* C4H7AgN2O3 in C2221: r²SCAN+rVV10 energy separation ΔE to the next valence band 0.00 eV